Hf<sub>5</sub>Si<sub>3</sub> (P6<sub>3</sub>/mcm, no. 193), iron-on-hafnium substitution (FeHf) (15-fold site), site fraction 1/20 | r2SCAN+rVV10 | N(E) within ~0.4 eV of E<sub>F</sub> 0.474 states/eV per atom | DOS spin polarization near E<sub>F</sub> -4.69 % | M<sub>tot</sub> per cell 3.21 μB | highest spin magnetic moment among all atomic sites 3.050 μB
Zr<sub>7</sub>TiN<sub>8</sub> (P4/mmm, no. 123), niobium-on-zirconium substitution (NbZr) (site 2 of 3), site fraction 1/14 | r²SCAN | N(E) within ~0.4 eV of E<sub>F</sub> 0.338 states/eV per atom
Hf<sub>3</sub>ZrO (P1, no. 1) | DFT-LDA | N(E) within ~0.4 eV of E<sub>F</sub> 0.678 states/eV per atom
Ru6IrAg (P4/mmm) | HSE | N(E) within ~0.4 eV of E<sub>F</sub> 0.869 states/eV per atom
Nb<sub>3</sub>WO<sub>6</sub> (P1, no. 1), neutral hydrogen interstitial (H<sub>i</sub>), 30-atom supercell | HSE (remark: doubtful: the cells may differ in a second way, such as a distortion that only some of them made, so their differences needn't come from the stated change) | N(E) within ~0.4 eV of E<sub>F</sub> 0.183 states/eV per atom
PtPdSn<sub>4</sub> (P4/mmm, no. 123), copper-on-platinum substitution (CuPt), site fraction 1/4 | HSEsol | N(E) within ~0.4 eV of E<sub>F</sub> 0.296 states/eV per atom
InAl<sub>5</sub>N<sub>3</sub>P<sub>3</sub> (P3m1, no. 156), neutral interstitial nitrogen (N<sub>i</sub>), 48-atom supercell | r2SCAN-L | N(E) within ~0.4 eV of E<sub>F</sub> 0.125 states/eV per atom
Ti<sub>4</sub>ZnInN<sub>2</sub> (P-6m2, no. 187), neutral titanium antisite on the indium site (TiIn), 32-atom supercell | HSE | N(E) within ~0.4 eV of E<sub>F</sub> 0.439 states/eV per atom
SbTe<sub>5</sub> (P2/m, no. 10), tin-on-antimony substitution (SnSb), site fraction 1/4 | GGA-PBEsol | N(E) within ~0.4 eV of E<sub>F</sub> 0.473 states/eV per atom
Ta<sub>3</sub>Si<sub>5</sub>C<sub>8</sub> (Pm, no. 6) | HSEsol | N(E) within ~0.4 eV of E<sub>F</sub> 0.238 states/eV per atom
9R-barium ruthenium trioxide, selenium-on-ruthenium substitution (SeRu) (site 1 of 2), site fraction 1/6 | GGA-PBEsol | N(E) within ~0.4 eV of E<sub>F</sub> 0.559 states/eV per atom
NbW<sub>2</sub>S<sub>3</sub>Te<sub>3</sub> (Cm, no. 8), selenium-on-sulfur substitution (SeS) (site 2 of 3), site fraction 1/9 | rVV10 | N(E) within ~0.4 eV of E<sub>F</sub> 0.371 states/eV per atom
CuNi<sub>5</sub>Te<sub>8</sub> (I-4m2, no. 119), neutral vacant nickel site (VNi) (4-fold site), 28-atom supercell | rMS-RPBEl | N(E) within ~0.4 eV of E<sub>F</sub> 0.595 states/eV per atom
Ir<sub>2</sub>CuAl<sub>4</sub> (R-3m, no. 166), neutral vacant aluminum site (VAl) (10-fold site), 49-atom supercell | HSE | N(E) within ~0.4 eV of E<sub>F</sub> 0.188 states/eV per atom
Mg<sub>2</sub>RhAl<sub>3</sub> (R-3m, no. 166) | GGA-PBEsol | N(E) within ~0.4 eV of E<sub>F</sub> 0.346 states/eV per atom | VRH shear modulus G 61.44 GPa | Young's modulus E in the Hill approximation 152.3 GPa | elastic constant C<sub>11</sub> 163.9 GPa | elastic constant C<sub>12</sub> 54.97 GPa | elastic constant C<sub>13</sub> 55.70 GPa
SrPt<sub>4</sub>ZnSb (P-1, no. 2) | r2SCAN+SOC | N(E) within ~0.4 eV of E<sub>F</sub> 0.312 states/eV per atom